{"formula": "PdNaCsH₂", "sg": "R3m", "xc": "N12", "mean electron effective mass [electron masses]": 0.76}
{"formula": "NaSnGaF6", "sg": "P312", "xc": "DFT (PBEsol)", "mean electron effective mass [electron masses]": 0.65}
{"formula": "Al₂GaIn₃As₆", "sg": "P3m1", "xc": "r²SCAN+D4", "mean electron effective mass [electron masses]": 0.05}
{"formula": "GaYSi₂O₇", "sg": "C2", "xc": "DFT (PBEsol)", "mean electron effective mass [electron masses]": 0.45}
{"formula": "ordered KI₁.₅Br₀.₅", "sg": "C2/m", "xc": "hybrid DFT (HSE06)", "mean electron effective mass [electron masses]": 0.71}
{"formula": "AuKCsAs", "sg": "Ama2", "xc": "HSEsol+SOC", "mean electron effective mass [electron masses]": 0.55}
{"formula": "MgCaAsBr", "sg": "P4/nmm", "xc": "TASK", "mean electron effective mass [electron masses]": 0.82}
{"formula": "AlAsGeSe", "sg": "P3m1", "xc": "optB88-vdW", "mean electron effective mass [electron masses]": 0.10}
{"formula": "Ba₂H₃Cl", "sg": "P3̄m1", "xc": "DFT (r2SCAN)", "mean electron effective mass [electron masses]": 0.56}
{"formula": "ordered CaTe₀.₂₅Se₀.₇₅", "sg": "R3̄m", "xc": "TASK", "mean electron effective mass [electron masses]": 0.40}
{"formula": "Al6As5Sb", "sg": "P3m1", "xc": "DFT (r2SCAN)", "mean electron effective mass [electron masses]": 0.32}
{"formula": "Be4CdS5", "sg": "I-4m2", "xc": "DFT (PBEsol)", "mean electron effective mass [electron masses]": 0.43}
{"formula": "HfSnK₂Te₃Se", "sg": "Pm", "xc": "mBJ", "remark": "doubtful", "mean electron effective mass [electron masses]": 0.67}
{"formula": "Sr₃PCl₃", "sg": "Pm3̄m", "xc": "DFT (LDA)", "mean electron effective mass [electron masses]": 0.43}
{"formula": "CuAg₃Cl₄", "sg": "I4̄2m", "xc": "DFT (r2SCAN)", "mean electron effective mass [electron masses]": 0.28}
{"formula": "ordered AgBr₀.₇₅I₀.₂₅", "sg": "I4̄2m", "xc": "DFT (r2SCAN)", "mean electron effective mass [electron masses]": 0.23}
{"formula": "GaZn₂LiS₄", "sg": "I4̄2m", "xc": "DFT (r2SCAN)", "mean electron effective mass [electron masses]": 0.25}
{"formula": "NbGaO₄", "sg": "I4₁md", "xc": "DFT (PBEsol)", "mean electron effective mass [electron masses]": 1.02}
{"formula": "CaSr₃S₂O₂", "sg": "Cmmm", "xc": "MS-PBEl", "mean electron effective mass [electron masses]": 0.44}
{"formula": "Mg3Zn3SnO8", "sg": "C2/m", "xc": "hybrid DFT (HSE06)", "mean electron effective mass [electron masses]": 0.28}
{"formula": "In₃NaSb₂Te₂", "sg": "P4̄m2", "xc": "DFT (r2SCAN)", "mean electron effective mass [electron masses]": 0.07}
{"formula": "Rb₂CsAs", "sg": "Fm3̄m", "xc": "SG4", "mean electron effective mass [electron masses]": 0.12}
{"formula": "Zn₆CdTe₇", "sg": "R3m", "xc": "DFT (PBEsol)", "mean electron effective mass [electron masses]": 0.08}
{"formula": "Lu₂C₃N₆", "sg": "C2/m", "xc": "DFT (LDA)", "mean electron effective mass [electron masses]": 0.72}